We ran r²SCAN molecular dynamics on the recoil ejection of Si from the surface of non-crystalline SiO2 with Si-CH3 groups at 4.1 per nm² (28.22 eV Si recoil perpendicular to and away from the surface, site 5.60 Å below the outermost atom, 4 Si–O surface bonds, cell area 1.45 nm², 0 K, one run) (remark: a learned potential made the glass) and found that its displacement of Si along the outward surface normal after 38.49 fs is 3.58 Å, its displacement of Si along the outward surface normal after 47.49 fs is 4.05 Å, its displacement of Si along the outward surface normal after 57.99 fs is 4.51 Å, its displacement of Si along the outward surface normal after 71.49 fs is 5.02 Å, its displacement of Si along the outward surface normal after 86.49 fs is 5.53 Å and its displacement of Si along the outward surface normal after 101.49 fs is 6.01 Å.